Simulation summary

Calculations on SiH3Cl adsorbed on amorphous HfO2 with 6.7 OH per 100 Å² of surface (1.19 nm² cell) with r2SCAN+rVV10 (remark: one patch of a glass that a learned potential made) yield an adsorption-induced change in cell dipole moment, positive with the positive end outward of -0.61 e Å, a shift in the adsorption energy due to zero-point vibrations of 0.06 eV and a harmonic adsorption entropy at 250 °C and 1 bar of -171 J/(mol K).

With r2SCAN+rVV10, we obtain for bis(ethylbenzene)molybdenum adsorbed on α-cristobalite SiO2(101) with 4.9 Cl per nm² (1.63 nm² cell) an adsorption-induced change in cell dipole moment, positive with the positive end outward of 0.07 e Å, a shift in the adsorption energy due to zero-point vibrations of 0.02 eV and a harmonic adsorption entropy at 250 °C and 1 bar of -194 J/(mol K).

Calculations on H2 adsorbed on Si(100)-(2×1), with one H on each dimer atom, carrying the product of Ru(dmbd)(CO)3 → Ru(dmbd)(CO)2* + CO (1.18 nm² cell) with r2SCAN+rVV10 yield an adsorption-induced change in cell dipole moment, positive with the positive end outward of 0.00 e Å, a shift in the adsorption energy due to zero-point vibrations of 0.05 eV and a harmonic adsorption entropy at 250 °C and 1 bar of -69 J/(mol K).

With r2SCAN+rVV10, we obtain for (1-ethyl-1,4-cyclohexadiene)(ethylbenzene)ruthenium adsorbed on TiN(111), with a full layer of O in the places of the next N, and H on one O in three (0.93 nm² cell) (remark: crowded by its periodic images) an adsorption-induced change in cell dipole moment, positive with the positive end outward of 0.01 e Å, a ΔΦ of -0.02 eV, a shift in the adsorption energy due to zero-point vibrations of 0.02 eV and a harmonic adsorption entropy at 250 °C and 1 bar of -204 J/(mol K).

Calculations on H2 adsorbed on amorphous Al2O3 surface with an OH density of 7.2 nm⁻² and chemisorbed O-Mo(PhEt)(PhEt·H)* formed when Mo(PhEt)2 reacts at O-H* with H transferred to one ethylbenzene ligand (2.22 nm² cell) with r2SCAN+rVV10 (remark: one patch of a glass that a learned potential made; the slab has a lower form) yield an adsorption-induced change in cell dipole moment, positive with the positive end outward of 0.00 e Å, a shift in the adsorption energy due to zero-point vibrations of 0.05 eV and a harmonic adsorption entropy at 250 °C and 1 bar of -66 J/(mol K).

With r2SCAN+rVV10, we obtain for MoO2Cl2 adsorbed on Co(0001) with 1 ML of H in fcc hollow sites (0.84 nm² cell) an adsorption-induced change in cell dipole moment, positive with the positive end outward of -0.13 e Å, a ΔΦ of 0.27 eV, a shift in the adsorption energy due to zero-point vibrations of 0.01 eV and a harmonic adsorption entropy at 250 °C and 1 bar of -156 J/(mol K).

Calculations on isopropoxodimethylaluminium adsorbed on disordered RuO2 layer on Ru(0001), with 3.8 OH per nm² (a model of ruthenium's native oxide) (1.57 nm² cell) with r2SCAN+rVV10 (remark: a lower, reacted state exists; one patch of a glass that a learned potential made; the adsorbed molecule has a nearly broken bond; the reference surface relaxed to a lower form) yield an adsorption-induced change in cell dipole moment, positive with the positive end outward of 0.32 e Å, a ΔΦ of -0.37 eV, a shift in the adsorption energy due to zero-point vibrations of 0.11 eV and a harmonic adsorption entropy at 250 °C and 1 bar of -247 J/(mol K).